HSEsol predicts that monoclinic ordered ScGa$_{0.5}$Al$_{0.5}$S$_3$ (space group #8) has a calculated band gap of 1.5 eV.
HSE06@PBE predicts that Sn3Ge5Se7Te (space group Pm) (+3.6% shear strain between [100] and [010]) (remark: doubtful: the k-points may have missed a band edge, or a crossing of bands) has a calculated band gap of 1.0 eV.
PBE+D3 gives hexagonal Al1 B1 N2 (space group #187) (at 0.5 GPa) a calculated band gap of 2.3 eV.
PBE+D3(BJ) gives rhombohedral Bi1 Sb1 Te3 (space group #160) (+2.25% uniaxial strain along [1-100], other dimensions held) (remark: doubtful: the gap is so narrow that the bands may be crossed or inverted) a calculated band gap of 0.0 eV.
PBE predicts that InNbS4 (space group P-6m2) has a calculated band gap of 0.0 eV.
PBE gives Ti2IrCo2Al (space group Amm2) a calculated band gap of 0.0 eV.
LDA predicts that rhombohedral B2 Ga3 P3 Sb2 (space group #160) has a calculated band gap of 0.0 eV.
r2SCAN+rVV10 gives tetragonal Cl1 Fe2 P1 (space group #99) (+1% uniaxial strain along [110]) a calculated band gap of 0.0 eV.
HSE06@PBE predicts that a sheet of aluminum selenide (AlSe) (+0.75% uniaxial strain along a shortest lattice vector) has a calculated band gap of 2.3 eV.
AM05 gives trigonal Ag1 Sb1 Se2 (space group #156) a calculated band gap of 0.5 eV. Experiment gives Ag1 Sb1 Se2 (rocksalt (B1), Fm-3m) a band gap of 0.6 eV.
LDA predicts that trigonal scandium iodide (ScI$_3$) (space group #162) has a calculated band gap of 1.8 eV.
HSE06@PBE predicts that rhombohedral F2 Lu1 Se2 Y1 (space group #166) (+1.6% biaxial strain in the (0001) plane) has a calculated band gap of 3.0 eV.